Relaxed structures from a DFT study of C2H4 adsorbed on bare rutile TiO2(110)

They can include metastable forms and reference structures, such as a clean host or a free molecule. Learned potentials proposed many of the starting structures, and made any amorphous part.

A slab (C2H16O78Ti36), relaxed in r2SCAN+rVV10 with the first 54 atoms held:
132
Lattice="10.9719 0 0 3.3121 10.4601 0 0 0 31" pbc="T T F"
H 0.693 0.504 5
H 3.074 2.247 5
H 5.455 3.991 5
H 7.835 5.734 5
H 10.216 7.477 5
H 12.597 9.221 5
H 6.201 1.511 5.433
O 2.484 1.582 5.391
O 4.865 3.325 5.391
H 8.581 3.255 5.433
H 10.962 4.998 5.433
O 7.245 5.068 5.391
H 2.371 6.741 5.433
O 9.626 6.812 5.391
H 4.751 8.485 5.433
O 12.007 8.555 5.391
H 7.132 10.228 5.433
O 3.415 10.299 5.391
O 6.676 0.872 6.001
O 9.057 2.615 6.001
O 11.438 4.358 6.001
O 2.846 6.102 6.001
O 5.227 7.845 6.001
O 7.608 9.588 6.001
Ti 0 0 7.27
Ti 5.486 0 7.27
O 9.032 0.152 7.27
O 4.321 1.591 7.27
Ti 2.381 1.743 7.27
Ti 7.867 1.743 7.27
O 11.413 1.895 7.27
O 6.701 3.335 7.27
Ti 4.761 3.487 7.27
Ti 10.247 3.487 7.27
O 2.821 3.639 7.27
O 9.082 5.078 7.27
Ti 1.656 5.23 7.27
Ti 7.142 5.23 7.27
O 5.202 5.382 7.27
O 11.463 6.821 7.27
Ti 4.037 6.973 7.27
Ti 9.523 6.973 7.27
O 7.583 7.125 7.27
O 2.871 8.565 7.27
Ti 6.417 8.717 7.27
Ti 11.903 8.717 7.27
O 9.963 8.869 7.27
O 5.252 10.308 7.27
O 6.676 0.872 8.538
O 9.057 2.615 8.538
O 11.438 4.358 8.538
O 2.846 6.102 8.538
O 5.227 7.845 8.538
O 7.608 9.588 8.538
O 2.401 1.731 9.307
O 4.78 3.473 9.302
O 7.173 5.224 9.308
O 9.543 6.961 9.318
O 11.914 8.697 9.308
O 3.334 10.449 9.303
Ti 6 4.327 10.448
Ti 13.124 9.547 10.449
O 8.643 0.692 10.548
Ti 1.228 0.833 10.467
O 11.024 2.434 10.549
Ti 3.612 2.579 10.467
O 2.435 4.179 10.549
O 4.815 5.923 10.546
Ti 8.385 6.075 10.498
Ti 10.74 7.798 10.497
O 4.74 1.031 10.559
O 7.122 2.773 10.558
O 9.503 4.515 10.57
O 11.883 6.258 10.57
O 7.193 7.667 10.559
O 3.289 8.002 10.557
O 9.574 9.411 10.559
O 5.67 9.747 10.559
Ti 6.707 0.841 10.684
Ti 9.088 2.582 10.684
Ti 11.47 4.323 10.683
Ti 2.879 6.069 10.681
Ti 5.256 7.813 10.681
Ti 7.639 9.557 10.683
O 2.395 1.737 11.845
O 4.779 3.479 11.841
O 7.147 5.215 11.836
O 11.928 8.718 11.836
O 3.325 10.453 11.841
O 9.538 6.965 11.877
O 6.694 0.863 12.529
O 9.079 2.59 12.53
O 11.466 4.327 12.526
O 2.877 6.08 12.527
O 5.237 7.833 12.526
O 7.62 9.583 12.525
Ti 2.397 1.733 13.639
Ti 4.783 3.473 13.633
Ti 7.156 5.219 13.626
Ti 11.924 8.704 13.626
Ti 3.325 10.45 13.633
Ti 9.539 6.963 13.724
O 9.06 5.09 13.932
O 11.472 6.852 13.915
O 7.608 7.069 13.921
O 10.021 8.831 13.939
O 9.083 0.102 13.967
O 4.307 1.617 13.963
Ti 7.885 1.731 14.015
O 11.462 1.843 13.971
O 6.687 3.359 13.959
Ti 10.265 3.471 14.008
O 2.87 3.584 13.969
Ti 1.683 5.212 13.998
O 5.246 5.325 13.967
Ti 4.055 6.961 14.014
O 2.864 8.595 13.959
Ti 6.426 8.712 13.998
O 5.24 10.338 13.961
Ti 8.815 10.451 14.007
O 6.694 0.854 15.079
O 9.072 2.61 15.079
O 11.446 4.364 15.071
O 2.855 6.095 15.075
O 5.252 7.83 15.075
O 7.633 9.56 15.071
H 8.524 5.804 16.602
H 10.928 6.292 16.587
C 8.883 6.828 16.575
C 10.191 7.086 16.573
H 8.146 7.622 16.592
H 10.55 8.11 16.601

A slab (C2H16O78Ti36), relaxed in r2SCAN+rVV10 with the first 54 atoms held:
132
Lattice="10.9719 0 0 3.3121 10.4601 0 0 0 31" pbc="T T F"
H 0.693 0.504 5
H 3.074 2.247 5
H 5.455 3.991 5
H 7.835 5.734 5
H 10.216 7.477 5
H 12.597 9.221 5
H 6.201 1.511 5.433
O 2.484 1.582 5.391
O 4.865 3.325 5.391
H 8.581 3.255 5.433
H 10.962 4.998 5.433
O 7.245 5.068 5.391
H 2.371 6.741 5.433
O 9.626 6.812 5.391
H 4.751 8.485 5.433
O 12.007 8.555 5.391
H 7.132 10.228 5.433
O 3.415 10.299 5.391
O 6.676 0.872 6.001
O 9.057 2.615 6.001
O 11.438 4.358 6.001
O 2.846 6.102 6.001
O 5.227 7.845 6.001
O 7.608 9.588 6.001
Ti 0 0 7.27
Ti 5.486 0 7.27
O 9.032 0.152 7.27
O 4.321 1.591 7.27
Ti 2.381 1.743 7.27
Ti 7.867 1.743 7.27
O 11.413 1.895 7.27
O 6.701 3.335 7.27
Ti 4.761 3.487 7.27
Ti 10.247 3.487 7.27
O 2.821 3.639 7.27
O 9.082 5.078 7.27
Ti 1.656 5.23 7.27
Ti 7.142 5.23 7.27
O 5.202 5.382 7.27
O 11.463 6.821 7.27
Ti 4.037 6.973 7.27
Ti 9.523 6.973 7.27
O 7.583 7.125 7.27
O 2.871 8.565 7.27
Ti 6.417 8.717 7.27
Ti 11.903 8.717 7.27
O 9.963 8.869 7.27
O 5.252 10.308 7.27
O 6.676 0.872 8.538
O 9.057 2.615 8.538
O 11.438 4.358 8.538
O 2.846 6.102 8.538
O 5.227 7.845 8.538
O 7.608 9.588 8.538
O 2.391 1.723 9.309
O 4.783 3.476 9.302
O 7.162 5.218 9.307
O 9.541 6.961 9.302
O 11.934 8.713 9.308
O 3.332 10.448 9.319
Ti 3.601 2.573 10.449
Ti 10.759 7.816 10.448
Ti 1.216 0.827 10.498
O 2.431 4.178 10.546
Ti 5.989 4.321 10.467
O 4.813 5.921 10.548
Ti 8.373 6.067 10.467
O 7.196 7.666 10.549
O 9.575 9.411 10.548
Ti 13.146 9.562 10.498
O 8.642 0.695 10.559
O 4.739 1.029 10.558
O 11.023 2.438 10.559
O 7.118 2.773 10.559
O 9.501 4.519 10.559
O 11.883 6.261 10.556
O 3.291 8.002 10.57
O 5.672 9.745 10.569
Ti 6.705 0.841 10.684
Ti 9.087 2.584 10.683
Ti 11.468 4.329 10.68
Ti 2.877 6.069 10.68
Ti 5.259 7.812 10.683
Ti 7.639 9.557 10.684
O 2.406 1.742 11.836
O 4.775 3.478 11.841
O 7.156 5.223 11.845
O 9.538 6.969 11.841
O 11.906 8.705 11.836
O 3.328 10.452 11.878
O 6.689 0.859 12.529
O 9.066 2.61 12.525
O 11.455 4.354 12.526
O 2.868 6.072 12.526
O 5.256 7.818 12.525
O 7.633 9.568 12.529
Ti 2.397 1.736 13.626
Ti 4.778 3.471 13.633
Ti 7.158 5.22 13.638
Ti 9.539 6.968 13.633
Ti 11.92 8.703 13.626
Ti 3.329 10.449 13.726
O 9.062 0.094 13.942
O 11.468 1.863 13.921
O 2.849 8.572 13.914
O 5.257 10.342 13.937
O 4.312 1.621 13.959
Ti 7.88 1.734 14.007
O 6.691 3.364 13.962
Ti 10.261 3.487 13.997
O 2.872 3.589 13.967
O 9.068 5.108 13.96
Ti 1.673 5.219 14.014
O 5.25 5.328 13.968
O 11.446 6.847 13.959
Ti 4.058 6.951 13.997
O 7.628 7.072 13.97
Ti 6.438 8.704 14.008
O 10.006 8.814 13.967
Ti 8.815 10.449 14.015
O 6.697 0.859 15.078
O 9.084 2.596 15.07
O 11.455 4.339 15.075
O 2.861 6.101 15.075
O 5.232 7.844 15.07
O 7.619 9.58 15.079
C 0.288 0.589 16.565
H 1.368 0.697 16.594
H 10.664 1.493 16.576
H 3.639 8.933 16.584
H 12.935 9.729 16.593
C 14.014 9.838 16.567

A slab (C2H16O78Ti36), relaxed in r2SCAN+rVV10 with the first 54 atoms held:
132
Lattice="10.9719 0 0 3.3121 10.4601 0 0 0 31" pbc="T T F"
H 0.693 0.504 5
H 3.074 2.247 5
H 5.455 3.991 5
H 7.835 5.734 5
H 10.216 7.477 5
H 12.597 9.221 5
H 6.201 1.511 5.433
O 2.484 1.582 5.391
O 4.865 3.325 5.391
H 8.581 3.255 5.433
H 10.962 4.998 5.433
O 7.245 5.068 5.391
H 2.371 6.741 5.433
O 9.626 6.812 5.391
H 4.751 8.485 5.433
O 12.007 8.555 5.391
H 7.132 10.228 5.433
O 3.415 10.299 5.391
O 6.676 0.872 6.001
O 9.057 2.615 6.001
O 11.438 4.358 6.001
O 2.846 6.102 6.001
O 5.227 7.845 6.001
O 7.608 9.588 6.001
Ti 0 0 7.27
Ti 5.486 0 7.27
O 9.032 0.152 7.27
O 4.321 1.591 7.27
Ti 2.381 1.743 7.27
Ti 7.867 1.743 7.27
O 11.413 1.895 7.27
O 6.701 3.335 7.27
Ti 4.761 3.487 7.27
Ti 10.247 3.487 7.27
O 2.821 3.639 7.27
O 9.082 5.078 7.27
Ti 1.656 5.23 7.27
Ti 7.142 5.23 7.27
O 5.202 5.382 7.27
O 11.463 6.821 7.27
Ti 4.037 6.973 7.27
Ti 9.523 6.973 7.27
O 7.583 7.125 7.27
O 2.871 8.565 7.27
Ti 6.417 8.717 7.27
Ti 11.903 8.717 7.27
O 9.963 8.869 7.27
O 5.252 10.308 7.27
O 6.676 0.872 8.538
O 9.057 2.615 8.538
O 11.438 4.358 8.538
O 2.846 6.102 8.538
O 5.227 7.845 8.538
O 7.608 9.588 8.538
O 2.401 1.731 9.307
O 4.78 3.473 9.302
O 7.173 5.225 9.308
O 9.543 6.961 9.318
O 11.914 8.697 9.309
O 3.334 10.449 9.303
Ti 5.998 4.329 10.448
Ti 13.124 9.547 10.449
O 8.643 0.692 10.547
Ti 1.227 0.835 10.467
O 11.024 2.434 10.549
Ti 3.612 2.58 10.467
O 2.435 4.179 10.548
O 4.815 5.923 10.546
Ti 8.384 6.075 10.498
Ti 10.738 7.8 10.498
O 4.74 1.031 10.559
O 7.122 2.773 10.558
O 9.502 4.515 10.57
O 11.883 6.258 10.57
O 7.193 7.667 10.559
O 3.289 8.002 10.557
O 9.574 9.411 10.559
O 5.67 9.747 10.559
Ti 6.707 0.842 10.684
Ti 9.087 2.583 10.684
Ti 11.47 4.325 10.682
Ti 2.878 6.07 10.681
Ti 5.256 7.814 10.681
Ti 7.638 9.557 10.683
O 2.396 1.736 11.845
O 4.778 3.48 11.841
O 7.148 5.215 11.836
O 11.927 8.719 11.836
O 3.325 10.453 11.841
O 9.539 6.965 11.878
O 6.695 0.861 12.529
O 9.079 2.589 12.529
O 11.466 4.328 12.525
O 2.878 6.078 12.527
O 5.236 7.833 12.526
O 7.62 9.584 12.525
Ti 2.398 1.732 13.639
Ti 4.783 3.473 13.633
Ti 7.157 5.219 13.626
Ti 11.923 8.704 13.626
Ti 3.325 10.45 13.633
Ti 9.54 6.961 13.725
O 9.06 5.09 13.934
O 11.474 6.852 13.915
O 7.609 7.069 13.921
O 10.021 8.83 13.942
O 9.083 0.102 13.968
O 4.308 1.617 13.963
Ti 7.885 1.731 14.015
O 11.462 1.843 13.971
O 6.687 3.358 13.959
Ti 10.266 3.471 14.007
O 2.87 3.583 13.968
Ti 1.683 5.211 13.998
O 5.246 5.325 13.967
Ti 4.055 6.961 14.014
O 2.864 8.595 13.959
Ti 6.426 8.711 13.997
O 5.24 10.337 13.96
Ti 8.816 10.451 14.007
O 6.694 0.854 15.079
O 9.073 2.61 15.079
O 11.448 4.362 15.07
O 2.855 6.094 15.075
O 5.252 7.83 15.075
O 7.632 9.561 15.071
H 8.49 5.833 16.593
H 10.91 6.239 16.584
C 8.884 6.844 16.57
C 10.2 7.057 16.572
H 8.174 7.662 16.587
H 10.595 8.068 16.603

A slab (C2H16O78Ti36), relaxed in r2SCAN+rVV10 with the first 54 atoms held:
132
Lattice="10.9719 0 0 3.3121 10.4601 0 0 0 31" pbc="T T F"
H 0.693 0.504 5
H 3.074 2.247 5
H 5.455 3.991 5
H 7.835 5.734 5
H 10.216 7.477 5
H 12.597 9.221 5
H 6.201 1.511 5.433
O 2.484 1.582 5.391
O 4.865 3.325 5.391
H 8.581 3.255 5.433
H 10.962 4.998 5.433
O 7.245 5.068 5.391
H 2.371 6.741 5.433
O 9.626 6.812 5.391
H 4.751 8.485 5.433
O 12.007 8.555 5.391
H 7.132 10.228 5.433
O 3.415 10.299 5.391
O 6.676 0.872 6.001
O 9.057 2.615 6.001
O 11.438 4.358 6.001
O 2.846 6.102 6.001
O 5.227 7.845 6.001
O 7.608 9.588 6.001
Ti 0 0 7.27
Ti 5.486 0 7.27
O 9.032 0.152 7.27
O 4.321 1.591 7.27
Ti 2.381 1.743 7.27
Ti 7.867 1.743 7.27
O 11.413 1.895 7.27
O 6.701 3.335 7.27
Ti 4.761 3.487 7.27
Ti 10.247 3.487 7.27
O 2.821 3.639 7.27
O 9.082 5.078 7.27
Ti 1.656 5.23 7.27
Ti 7.142 5.23 7.27
O 5.202 5.382 7.27
O 11.463 6.821 7.27
Ti 4.037 6.973 7.27
Ti 9.523 6.973 7.27
O 7.583 7.125 7.27
O 2.871 8.565 7.27
Ti 6.417 8.717 7.27
Ti 11.903 8.717 7.27
O 9.963 8.869 7.27
O 5.252 10.308 7.27
O 6.676 0.872 8.538
O 9.057 2.615 8.538
O 11.438 4.358 8.538
O 2.846 6.102 8.538
O 5.227 7.845 8.538
O 7.608 9.588 8.538
O 2.413 1.739 9.309
O 4.782 3.475 9.32
O 7.152 5.209 9.309
O 9.544 6.961 9.302
O 11.924 8.704 9.306
O 3.333 10.448 9.303
O 8.645 0.692 10.547
Ti 1.238 0.844 10.45
O 11.026 2.437 10.546
Ti 3.622 2.59 10.499
Ti 5.978 4.313 10.499
Ti 8.36 6.062 10.45
O 7.194 7.665 10.546
Ti 10.75 7.807 10.466
O 9.575 9.408 10.547
Ti 13.134 9.556 10.466
O 4.741 1.028 10.569
O 7.122 2.772 10.57
O 2.432 4.18 10.558
O 9.5 4.514 10.558
O 4.813 5.924 10.558
O 11.88 6.26 10.559
O 3.292 8.005 10.559
O 5.673 9.747 10.558
Ti 6.707 0.838 10.679
Ti 9.089 2.583 10.682
Ti 11.465 4.328 10.682
Ti 2.877 6.07 10.679
Ti 5.256 7.815 10.682
Ti 7.638 9.557 10.682
O 2.388 1.731 11.84
O 7.164 5.23 11.839
O 9.536 6.965 11.839
O 11.918 8.71 11.843
O 3.329 10.455 11.84
O 4.778 3.478 11.882
O 6.703 0.845 12.523
O 9.088 2.591 12.527
O 11.45 4.345 12.527
O 2.861 6.093 12.523
O 5.247 7.836 12.527
O 7.63 9.563 12.528
Ti 2.398 1.731 13.631
Ti 7.16 5.219 13.63
Ti 9.537 6.959 13.632
Ti 11.921 8.705 13.636
Ti 3.333 10.451 13.632
Ti 4.779 3.474 13.728
O 4.299 1.602 13.938
O 6.709 3.366 13.933
O 2.851 3.581 13.94
O 5.261 5.344 13.946
O 9.081 0.097 13.966
Ti 7.893 1.725 13.998
O 11.457 1.839 13.969
Ti 10.267 3.474 14.017
O 9.075 5.107 13.959
Ti 1.667 5.224 13.998
O 11.451 6.85 13.957
Ti 4.052 6.97 13.999
O 7.634 7.075 13.967
O 2.86 8.593 13.956
Ti 6.436 8.704 14.016
O 10.013 8.814 13.965
O 5.238 10.332 13.958
Ti 8.821 10.438 13.999
O 6.695 0.858 15.063
O 9.066 2.607 15.077
O 11.463 4.345 15.077
O 2.862 6.093 15.063
O 5.244 7.827 15.077
O 7.625 9.584 15.077
H 4.812 1.918 16.643
C 5.176 2.939 16.63
H 3.27 3.858 16.647
C 4.346 3.983 16.631
H 6.253 3.054 16.654
H 4.702 5.005 16.655

A slab (C2H16O78Ti36), relaxed in r2SCAN+rVV10 with the first 54 atoms held:
132
Lattice="10.9719 0 0 3.3121 10.4601 0 0 0 31" pbc="T T F"
H 0.693 0.504 5
H 3.074 2.247 5
H 5.455 3.991 5
H 7.835 5.734 5
H 10.216 7.477 5
H 12.597 9.221 5
H 6.201 1.511 5.433
O 2.484 1.582 5.391
O 4.865 3.325 5.391
H 8.581 3.255 5.433
H 10.962 4.998 5.433
O 7.245 5.068 5.391
H 2.371 6.741 5.433
O 9.626 6.812 5.391
H 4.751 8.485 5.433
O 12.007 8.555 5.391
H 7.132 10.228 5.433
O 3.415 10.299 5.391
O 6.676 0.872 6.001
O 9.057 2.615 6.001
O 11.438 4.358 6.001
O 2.846 6.102 6.001
O 5.227 7.845 6.001
O 7.608 9.588 6.001
Ti 0 0 7.27
Ti 5.486 0 7.27
O 9.032 0.152 7.27
O 4.321 1.591 7.27
Ti 2.381 1.743 7.27
Ti 7.867 1.743 7.27
O 11.413 1.895 7.27
O 6.701 3.335 7.27
Ti 4.761 3.487 7.27
Ti 10.247 3.487 7.27
O 2.821 3.639 7.27
O 9.082 5.078 7.27
Ti 1.656 5.23 7.27
Ti 7.142 5.23 7.27
O 5.202 5.382 7.27
O 11.463 6.821 7.27
Ti 4.037 6.973 7.27
Ti 9.523 6.973 7.27
O 7.583 7.125 7.27
O 2.871 8.565 7.27
Ti 6.417 8.717 7.27
Ti 11.903 8.717 7.27
O 9.963 8.869 7.27
O 5.252 10.308 7.27
O 6.676 0.872 8.538
O 9.057 2.615 8.538
O 11.438 4.358 8.538
O 2.846 6.102 8.538
O 5.227 7.845 8.538
O 7.608 9.588 8.538
O 2.396 1.736 9.31
O 4.778 3.48 9.31
O 7.161 5.219 9.311
O 9.544 6.959 9.31
O 11.924 8.702 9.31
O 3.331 10.449 9.31
O 8.635 0.698 10.535
Ti 1.201 0.869 10.471
Ti 6.702 0.871 10.53
Ti 3.585 2.612 10.466
Ti 5.966 4.358 10.471
Ti 8.351 6.088 10.471
O 7.193 7.677 10.539
Ti 10.733 7.833 10.468
Ti 7.606 9.572 10.53
Ti 13.116 9.577 10.471
O 5.675 9.746 10.548
O 4.743 1.028 10.571
O 11.006 2.44 10.57
Ti 9.071 2.609 10.637
O 7.117 2.767 10.55
O 2.425 4.189 10.563
O 9.495 4.504 10.578
O 4.815 5.941 10.567
O 11.885 6.255 10.575
Ti 5.237 7.834 10.638
O 3.303 8.004 10.581
O 9.567 9.417 10.559
Ti 11.452 4.351 10.666
Ti 2.858 6.091 10.666
O 2.383 1.742 11.847
O 4.772 3.499 11.845
O 9.536 6.954 11.846
O 11.926 8.71 11.848
O 7.155 5.226 11.863
O 3.324 10.456 11.859
O 6.742 0.881 12.529
O 7.576 9.552 12.529
O 9.032 2.581 12.579
O 11.446 4.343 12.566
O 2.87 6.094 12.566
O 5.282 7.857 12.579
Ti 2.399 1.728 13.635
Ti 4.771 3.489 13.633
Ti 9.541 6.955 13.634
Ti 11.915 8.716 13.637
Ti 8.814 10.449 13.554
Ti 7.156 5.223 13.656
Ti 3.325 10.453 13.652
O 4.33 1.606 13.862
O 9.984 8.837 13.874
O 9.059 0.108 14.005
Ti 7.961 1.802 13.979
O 11.451 1.852 13.981
O 6.679 3.349 14.013
Ti 10.3 3.5 14.02
O 2.871 3.579 14.016
O 9.07 5.097 13.98
Ti 1.671 5.221 14.017
O 5.244 5.346 13.985
Ti 4.013 6.942 14.02
O 11.443 6.862 14.01
O 7.634 7.094 14.019
O 2.862 8.591 13.977
Ti 6.351 8.643 13.979
O 5.253 10.335 13.997
O 6.578 0.762 15.091
O 9.063 2.601 15.114
O 11.455 4.353 15.109
O 2.857 6.091 15.109
O 5.248 7.844 15.114
O 7.727 9.692 15.09
C 5.878 0.677 16.318
C 8.392 9.828 16.332
H 5.193 1.53 16.404
H 9.074 8.979 16.47
H 6.578 0.706 17.159
H 7.669 9.831 17.154
